With LDA, we obtain for Zr12Co2AlInSb2 in P-6 (remark: doubtful: it includes the strain energy of another functional's geometry) a mixing energy relative to Zr6CoAlSb and Zr6CoInSb in the P-62m structure of 1.006 meV/atom.